Simulation summary

Task: estimate the optB86b-vdW on r2SCAN geometries result for palladium diffusion by exchange with a vacancy in hexagonal WC (tungsten carbide) (P-6m2) (on the C sublattice, in a pair with one C vacancy) (remark: the same calculation in r2SCAN missed its lab check; an upper bound).
Answer: activation energy of diffusion at a fixed vacancy concentration 2.84 eV

Q: What does r2SCAN meta-GGA give for titanium diffusion by exchange with a vacancy in cubic OsAl (Pm-3m) (on the Al sublattice, in a pair with one Al vacancy) (remark: this method missed its lab check)?
A: The activation energy of diffusion at a fixed vacancy concentration is 4.60 eV.